[DFT-PBEsol] ordered Ta0.5Nb2.5Co2Ni in #44: magnetic moment per atom = 0.03 Bohr magnetons per atom
[PBEsol+SOC] RuGe in #191, on the lattice of FeGe: magnetic moment per atom = 0.17 Bohr magnetons per atom
[BEEF-vdW] NdAs2O4Cl in #123: magnetic moment per atom = 0.37 Bohr magnetons per atom
[DFT-PBEsol] IrFeZr2 in #123, spins parallel: magnetic moment per atom = 0.19 Bohr magnetons per atom